MoMnC (Fdd2) by DFT (PBEsol) → ρ 8.23 g cm⁻³, energy relative to competing phases 119 meV per atom, total density of states (TDOS) at E_F 0.83 per eV per atom
TiSeF8 (P-1) by r²SCAN+rVV10 → mean atomic volume 16.0 Å³/atom
ordered W0.5Mo0.5Fe (R3m) by DFT (PBEsol) (remark: the magnetic order is undecided) → magnetic moment per atom 0.00 μB/atom
Cr2V2O2(BO4)(PO4) (C2) by r²SCANh → ΔH_f -2.61 eV/atom
GaSnO2 (C2/m) by r²SCAN+rVV10 → ΔH_f -1.65 eV/atom
Y2FeS4 (Fd-3m) by r²SCAN+rVV10 → site magnetic moment (max.) 3.39 μ_B, saturation magnetisation μ_0M_s 0.00 T
YTi2O5 (Pmn21) by r²SCAN+U → shear modulus μ 51 GPa, Young's modulus 131 GPa
Ag2GeO3 (Cmc21) by DFT (r2SCAN) → calculated minimum direct energy gap 0.52 eV
ZrSi2N4 (I-4) by DFT (r2SCAN) → ρ 4.09 g cm⁻³, energy relative to competing phases 190 meV per atom, cohesive energy per atom 6.15 eV/atom
norbergite-type Al3BO6 by DFT (r2SCAN) → ΔH_f -3.13 eV/atom
Co2FeSe3 (R-3c) by r²SCAN+rVV10 (remark: the magnetic order is undecided) → magnetic moment per atom 0.00 μB/atom
Zr4V5Mo3 (P-6m2) by DFT (r2SCAN) → ρ 7.18 g cm⁻³, energy relative to competing phases 42 meV per atom, cohesive energy per atom 5.29 eV/atom, total density of states (TDOS) at E_F 0.99 per eV per atom
YGaMoO6 (P21/c) by r²SCAN+rVV10 → mean atomic volume 12.2 Å³/atom
Fe5Pd (Cmme) by DFT (r2SCAN) → mean atomic volume 12.5 Å³/atom
BaMoO3 (P63/mmc), double counting: following, bands: r2scan, kelvin: 600 by r²SCAN+DMFT at 600 K → magnetic-ion contribution to the states at the poorer edge of the DMFT gap (0 if there is no gap or a wide band sets it) 0.00 %
α-AgCuPO4 by r²SCAN+rVV10 → magnetic moment per atom 0.00 μB/atom
LuFe4As2 (P42/mnm) by DFT (r2SCAN) → ΔH_f -0.41 eV/atom
Ba2Al2Se5 (Aea2) by DFT (r2SCAN) → mean atomic volume 31.0 Å³/atom
LiCuMn3Se4 (P-42m) by DFT (r2SCAN) → ΔH_f -0.84 eV/atom
AuInHfO5 (R3m) by DFT (r2SCAN) → magnetic moment per atom 0.00 μB/atom
HgPdSe2 (P42/mmc) by r²SCAN+rVV10 → ΔH_f -0.17 eV/atom
Au2UTe6 (P4/nmm) by r²SCAN+rVV10 → mean atomic volume 28.1 Å³/atom
Fe3Ni24Ge5 (Pm-3m) by DFT (r2SCAN) → ΔH_f -0.17 eV/atom
ordered W0.5Mo0.5N2 (P-6m2) by DFT (r2SCAN) → K_0 364 GPa